Q: What does r2SCAN+rVV10 give for a surface O atom (bonded to 3 Ru, and to Hf of the adsorbate; 0.1 Å above the adsorbate-free surface's top heavy atom) beside intact adsorbed Hf(NEtMe)4 on Ru(0001) with a quarter monolayer of atomic oxygen adsorbed at hcp hollows in a (2×2) arrangement (0.57 nm⁻² coverage)?
A: The shortest bond length O-Ru is 1.99 Å, the longest bond length O-Ru is 2.10 Å and the bond length O-Hf (to the adsorbate) is 2.10 Å.